DLPNO-CCSD(T)/CBS//B3LYP-D4 plus ωB97M-V/SMD solvation gives aqueous-phase silicon–nitrogen bond hydrolysis assisted by HF in silicon nitride modeled as the Si(OH)3-NH2 cluster (3 further explicit waters, etchant at 1 mol/L, associative path) (remark: this method missed its lab check) a complexation free energy at 25 °C (reactant complex minus separated reactants) of 7.9 kJ mol⁻¹, a Gibbs free energy of the first transition state (Si-O bond formation) relative to the separated reactants at 25 °C of 21.1 kJ mol⁻¹, a free energy ΔG of the reaction intermediate referenced to infinitely separated reactants (adduct, 25 °C) of 1.6 kJ mol⁻¹, a ΔG(separated reactants → TS2) for Si–N bond cleavage with transfer of hydrogen at 25 °C of 10.6 kJ mol⁻¹ and a G(product complex) − G(separated reactants) at 25 °C of -56.1 kJ mol⁻¹.

ωB97M-V/SMD//B3LYP-D4 gives Si–O bond cleavage by aqueous OH⁻ at SiF2-O in the SiF2O(SiH2O) ring (a cluster model of strained SiO2) (3 further explicit waters, etchant at 1 mol/L, associative path) (remark: this method missed its lab check) a complexation free energy at 25 °C (reactant complex minus separated reactants) of 36.1 kJ mol⁻¹, a free energy ΔG of the reaction intermediate referenced to infinitely separated reactants (adduct, 25 °C) of -120.6 kJ mol⁻¹, a Gibbs energy of the Si–O cleavage transition state (TS2) at 25 °C measured from the reactants at infinite separation of -114.1 kJ mol⁻¹ and a G(product complex) − G(separated reactants) at 25 °C of -179.1 kJ mol⁻¹.

ωB97M-V/C-PCM//B3LYP-D4 gives the combined attack of HF and H3O⁺ on an Y(OH)F(H2O)-OY(OH)2(H2O) cluster representing Y2O3 with Y–O bond rupture in aqueous medium (3 further explicit waters, etchant at 1 mol/L, its parts already together, a path on which the metal first binds the new group) (remark: this method missed its lab check; includes the metal's uptake of water; the metal may hold too few waters; forms with a further bridge, which can be much lower, were left out) a complexation free energy at 25 °C (reactant complex minus separated reactants) of -219.7 kJ mol⁻¹, a Gibbs free energy of the first transition state (Y-F bond formation) relative to the separated reactants at 25 °C of -228.4 kJ mol⁻¹, a Gibbs free energy of the intermediate (bond intact, new non-water ligand on the metal) relative to the separated reactants at 25 °C of -295.2 kJ mol⁻¹ and a G(product complex) − G(separated reactants) at 25 °C of -224.0 kJ mol⁻¹.

LC-ωPBE-D3(BJ)/SMD//B3LYP-D4 predicts that HF-mediated Si–O bond scission in the SiO2 model cluster Si(OSiH3)F2-OSiH3 in water (no further explicit waters, etchant at 1 mol/L, associative path) (remark: this method missed its lab check) has a complexation free energy at 25 °C (reactant complex minus separated reactants) of 29.3 kJ mol⁻¹, a G(TS1) − G(separated reactants) for Si–F bond formation with H transfer at 25 °C of 109.6 kJ mol⁻¹, a free energy ΔG of the reaction intermediate referenced to infinitely separated reactants (adduct, 25 °C) of 28.0 kJ mol⁻¹, a Gibbs energy of the Si–O cleavage transition state (TS2) at 25 °C measured from the reactants at infinite separation of 30.6 kJ mol⁻¹ and a G(product complex) − G(separated reactants) at 25 °C of 16.3 kJ mol⁻¹.